Calculated properties

* D022 MoNi3: HSE06 hybrid DFT calculated VBM–CBM gap 0.00 eV